Simulation summary

crystal & space group & case & functional & remark & result \\
\hline
hexagonal Cu₂MgY & P6₃/mmc, hexagonal & (10-10) surface, terminated by half a plane of Mg, with YCu₂ beneath & r2SCAN & - & specific surface energy 1.26 J/m2 \\
orthorhombic InAsS₃ & Cmc2₁, orthorhombic & In antisite on the As site, in the growth that favours it most & r2SCAN+rVV10 with HSE06 band edges & further charges may be stable; Its formation energy is below zero at every Fermi level, so either the crystal takes up this defect in bulk, or a competing phase that would limit it isn't listed & formation energy at the VBM for charge state 0 -0.15 eV; formation energy at the VBM for charge state -1 1.52 eV; formation energy at the VBM for charge state -2 1.98 eV \\